First-principles data

compound  space group  system  functional  remark  result  experiment
tetragonal RbBeAs  P4/nmm  -  r2SCAN  -  calculated least direct gap 1.03 eV  -
orthorhombic V$_2$OsSi  Ama2  -  r2SCAN  -  net moment 0.00 μB/atom  -
rhombohedral ordered K$_{0.5}$Li$_{0.5}$ScSe$_2$  R-3m  -  HSE06  -  calculated band gap 2.13 eV  -
monoclinic Tb$_3$ScS$_6$  C2  -  r2SCAN  4f moments left out  net moment 0.00 μB/atom  -
orthorhombic RbCoO$_2$  Cmce  -  HSE06  -  calculated band gap 1.28 eV  -
tetragonal Ni$_4$FeO$_5$  I4/m  -  r²SCAN linear response, mean field  -  mean-field Néel temperature by linear response 524 K  -
monoclinic Ba$_2$Zr$_3$O$_8$  C2/m  -  r2SCAN  -  bulk modulus 108 GPa  -
monoclinic Ca$_3$MoO$_6$  P2$_1$/c  -  HSE06  -  calculated least direct gap 4.00 eV  -
PdPt3Al2  P21/m  no spin  PBE  -  density 13.88 g/cm³; cohesive energy 5.38 eV/atom; states at Fermi level 0.38 per eV per atom  -
triclinic C$_2$H$_3$N$_2$S$_2$  P1  -  r²SCAN+D3  -  net moment 0.00 μB/atom  -
rhombohedral Ag$_3$Zn$_2$Cl$_{10}$  R-3  -  r²SCAN+rVV10  -  largest atomic moment 0.35 μB; magnetisation 0.08 T; lead of parallel spins over the best other order 1 meV per magnetic atom  -
hexagonal WIrP  P-62m  spin-restricted  r2SCAN  -  density 16.11 g/cm³; cohesive energy 6.47 eV/atom; states at Fermi level 0.17 per eV per atom  -
monoclinic Ac$_4$Cu$_3$RhO$_{12}$  C2/m  -  r2SCAN  the magnetic order is undecided  net moment 0.10 μB/atom  -
AgInSn2S6  P-31m  -  HSE06  -  energy of formation -0.43 eV/atom  -
tetragonal Co$_2$SeI$_2$  I-4m2  double counting: following, kelvin: 600  PBEsol+DMFT at 600 K, paramagnetic  -  paramagnet's gap by DMFT 2.6 eV; paramagnet's largest lasting local moment along one axis by DMFT 2.8 μB; largest instantaneous local moment along one axis by DMFT 2.86 μB  -
CuBe2AlSe4  I-42m  -  r2SCAN  -  net moment 0.00 μB/atom  -
monoclinic UBN$_2$  P2$_1$/m  -  r2SCAN  -  largest atomic moment 1.81 μB; magnetisation 0.00 T; size of the spin polarisation at Fermi level 0.0 %; lead of parallel spins over the best other order -18 meV per magnetic atom  -
hexagonal ThAuGe  P6$_3$/mmc  -  r2SCAN  -  net moment 0.00 μB/atom  -
ZrCrH8  I-4  -  HSE06  -  calculated band gap 1.84 eV  -
orthorhombic LiCrS$_2$  Pnnm  -  r²SCAN+rVV10  -  density 3.45 g/cm³; cohesive energy 4.09 eV/atom  LiCrS2 (ordered NiAs type, P-3m1): density 3.26 g/cm³ (X-ray density, X-ray diffraction)
monoclinic Sn$_2$TaO$_2$F$_5$  C2/c  spin-restricted  r²SCAN+rVV10  -  volume 18.2 Å³/atom  -
hexagonal GdZnGa  P6$_3$mc  -  r2SCAN  -  density 7.93 g/cm³; energy above competing phases -55 meV/atom; cohesive energy 3.41 eV/atom; states at Fermi level 0.10 per eV per atom  -
α-aluminum(III) oxide  -  -  r²SCAN+U  -  density 3.99 g/cm³  density 4 g/cm³ (hexagonal)
ZrOS  P213  -  HSE06  -  energy of formation -2.70 eV/atom  -